Within GGA-PBE, BaPt2Be2 in I4/mmm is found to have a formation energy of -0.60 eV per atom.

AgXeF4 in Pmna was studied in r²SCAN, where its formation energy equals -0.94 eV per atom.

Within r²SCAN, Ag2FeO3 in C2 is found to have a formation energy of -0.76 eV per atom.

CsTaO3 in P4mm was studied in r²SCAN, where its formation energy equals -2.80 eV per atom.

Within HSEsol, KSnP in R-3m is found to have a formation energy of -0.39 eV per atom.

B2 LuAu was studied in GGA-PBE, where its formation energy equals -0.86 eV per atom.

Within r²SCAN, K2Pb(CO3)2 in R-3m is found to have a formation energy of -1.71 eV per atom.

SrPd5As3 in Cmcm was studied in r²SCAN, where its formation energy equals -0.64 eV per atom.

Within HSE, K3SbO4 in P2/c is found to have a formation energy of -1.52 eV per atom.

Within r²SCAN+rVV10, CsIF in I4/mmm is found to have a formation energy of -1.97 eV per atom.

Within r²SCAN+rVV10, ThCr2Si2-type BaRu2As2 is found to have a formation energy of -0.81 eV per atom.

ZnCoF5 in C2/c was studied in r²SCAN+U, where its formation energy equals -2.30 eV per atom.